First-principles data

Compound; Space group; Method; Remark; ω_max(Γ) [cm-1]
Co1 Fe4 Se8; C2/m; PET-OMat-S (machine-learned potential); without LO-TO splitting; 294